[DFT-PBE] B₂CoFe (Pmn2₁), (001)-plane biaxial strain: +1.5%, cell clamped out of plane: magnetization M = 0.3 μ_B/atom
[DFT (LDA)] CoFe₃NiPt (P3m1), (0001)-plane biaxial strain: -2.25%, cell clamped out of plane: magnetization M = 1.3 μ_B/atom
[DFT (LDA)] ReS₄V (P3̄m1), (0001)-plane biaxial strain: +1.5%, cell clamped out of plane: magnetization M = 0.0 μ_B/atom
[LDA+U] FeLi₂MnO₄ (P2), under uniaxial strain of +1.5% in the [010] direction: magnetization M = 0.0 μ_B/atom
[LDA+U] T′-neodymium cuprate (I4/mmm) (remark: doubtful: the cells may be in different spin or electronic states, so their differences needn't come from the stated change): magnetization M = 0.8 μ_B/atom
[revPBE] CuNiO₆Ti₂ (R3): magnetization M = 0.3 μ_B/atom
[AM05] Co2NiPt (I4/mmm): magnetization M = 1.1 μ_B/atom
[mBJ] O₆Sc₂TiY (R32), at 10 GPa: magnetization M = 0.1 μ_B/atom